| Crystal | Symmetry | Case | Method | Remark | Result |
|---|---|---|---|---|---|
| Ga3AlP2As2 | P3m1, trigonal | - | WC | - | theoretical Eg 0.99 eV |
| Ba4SiGeS4Se4 | Pm, monoclinic | - | SCAN | doubtful: it includes the strain energy of another functional's geometry | enthalpy of formation -1.73 eV atom⁻¹ |
| W2SO5 | P4mm | +1.5% biaxial strain in the (110) plane | hybrid DFT (HSE06) | - | theoretical Eg 1.67 eV |
| Na2PtSe2 | Cmc2_1, orthorhombic | - | evGW@r2SCAN | - | theoretical Eg 2.31 eV |
| chalcopyrite-type ZnSnP2 | - | uniaxial strain ∥ [110]: +1.5% | PET-OMat-S (machine-learned potential) | - | E_strained − E_unstrained 1.584 meV atom⁻¹; uniaxial tensile stress (negative in compression) 1.457 GPa |
| BaPt2Cd2 | I4/mmm, tetragonal | pressurized to 3 GPa | SG4 | - | DOS within ~0.2 eV of EF 0.407 states/eV per atom |
| SrCu2 | Fd-3m, cubic | keeping the SrPt2 lattice | DFT (r2SCAN) | - | mean nearest-neighbour (NN) spacing 2.927 Å; ⟨d⟩ from the Cu site to its 6 NNs 2.767 Å |
| Sc2FeRuIn2 | Amm2, orthorhombic | - | DFT-PBEsol | - | mass per unit volume 7.649 g/cm3; mean nearest-neighbour (NN) spacing 2.717 Å; average nearest-neighbor distance around Ru (CN = 14) 2.981 Å; average nearest-neighbor distance around Fe (CN = 14) 2.981 Å |
| CaAlSnH | P3m1 | - | DSH | - | theoretical Eg 0.79 eV |
| NaLa2C3O9F | P-6m2 | - | DFT (r2SCAN) | doubtful | mh* (harmonic average over directions) 1.982 m0 |
| MgCdZn2S4 | Amm2, orthorhombic | - | r2SCAN+D3(BJ)-ATM | - | volume 21.5 Å³ per atom |
| Pb3CdSe4 | C2/m, monoclinic | under biaxial strain of -1.5% in the (010) plane | DFT (r2SCAN) | - | lowest optical-branch frequency at the BZ center (negative for an imaginary mode) 45.23 cm⁻¹ |
| β-MgAgSb | P4/nmm, tetragonal | under biaxial strain of +1.5% in the (100) plane | hybrid DFT (HSE06) | without LO-TO splitting | highest Γ-point phonon frequency 197 cm⁻¹ |
| CsNa2P | R3m, rhombohedral | - | MS-B86bl | - | mh* (harmonic average over directions) 0.794 m0 |
| Li2HfI6 | R-3 | - | HSE06+D3 | - | a-axis length 7.211 Å; lattice parameter c 20.96 Å; mass per unit volume 5.033 g/cm3; mean nearest-neighbour (NN) spacing 2.865 Å |
| MgHg2STe2 | P3m1, trigonal | - | DFT-PBEsol | without LO-TO splitting | highest Γ-point phonon frequency 246 cm⁻¹ |
| In5P2As3 | R3m, rhombohedral | - | r2SCAN+rVV10 | - | CBM effective mass 0.03 m0 |
| MgGeSe3 | R-3, rhombohedral | - | hybrid DFT (HSE06) | - | mass per unit volume 4.964 g/cm3; mean nearest-neighbour (NN) spacing 2.560 Å; a-axis length 6.543 Å; lattice parameter c 18.08 Å; ⟨d⟩ from the Se site to its 4 NNs 2.638 Å |
| CaRu2Ga3 | P6/mmm, hexagonal | - | DFT (r2SCAN) | - | intrinsic resistivity at 300 K 47.5 μΩ-cm |
| CuPd2In3 | P4/mmm, tetragonal | - | DFT (r2SCAN) | - | enthalpy of formation -0.35 eV atom⁻¹ |
| Ba2Sr2Ag4SbAs3 | Cm | - | hybrid DFT (HSE06) | - | formation energy referenced to the P-3m1 phases of BaSrAg2Sb2 and BaSrAg2As2 8.775 meV atom⁻¹ |
| MgYScCo2 | I-4m2, tetragonal | - | mBEEF | doubtful: it includes the strain energy of another functional's geometry | enthalpy of formation -0.02 eV atom⁻¹ |
| ZnNbPt2 | P4/mmm, tetragonal | - | DFT (LDA) | - | volume 14.6 Å³ per atom |
| LiSbF6 | Fm-3m | - | mTASK | doubtful | mh* (harmonic average over directions) 3.372 m0 |
| RbAlO2 | I-42d, tetragonal | - | M06-SX | - | CBM effective mass 0.38 m0 |
| cubic perovskite BaNbO3 | Pm-3m | - | DFT-PBEsol | without LO-TO splitting | highest Γ-point phonon frequency 540 cm⁻¹ |
| AgAlSiO4 | I-4, tetragonal | - | DFT (r2SCAN) | - | a-axis length 4.991 Å; lattice parameter c 7.620 Å; mass per unit volume 3.970 g/cm3; mean nearest-neighbour (NN) spacing 1.758 Å |
| RbSnP | R3m, rhombohedral | - | DFT (r2SCAN) | - | mh* (harmonic average over directions) 0.368 m0 |
| MgZnO2 | Pmn2_1, orthorhombic | +1.6% biaxial strain parallel to (001), zero out-of-plane strain | DFT (LDA) | - | E_strained − E_unstrained 5.351 meV atom⁻¹; mean biaxial stress (tension positive) 4.665 GPa |
| Sc2In2AlN5 | R3m | - | PET-OMat-S (machine-learned potential) | - | enthalpy of formation -0.84 eV atom⁻¹ |
| Sn2GeSTe2 | P3m1, trigonal | pressurized to 2 GPa | DFT (r2SCAN) | - | lowest optical-branch frequency at the BZ center (negative for an imaginary mode) 53.30 cm⁻¹; direction-averaged lattice contribution to the thermal conductivity at room temperature 1.017 W m⁻¹ K⁻¹; lattice thermal conductivity in the c direction at room temperature 0.855 W m⁻¹ K⁻¹; average lattice thermal conductivity of the isotopically pure crystal at room temperature 1.020 W m⁻¹ K⁻¹ |
| CdZn2O3 | P3m1, trigonal | - | hybrid DFT (HSE06) | - | lowest optical-branch frequency at the BZ center (negative for an imaginary mode) 54.38 cm⁻¹ |